According to r2SCAN+rVV10, a-Se25Si25Te50 (remark: a learned potential made the glass) has a harmonic phonon specific heat at 100 K of 0.184 J/(g K), a harmonic phonon specific heat at 150 K of 0.216 J/(g K), a harmonic phonon specific heat at 200 K of 0.235 J/(g K), a harmonic phonon specific heat at 250 K of 0.247 J/(g K), a harmonic phonon specific heat at 300 K of 0.255 J/(g K) and a harmonic phonon specific heat at 400 K of 0.263 J/(g K).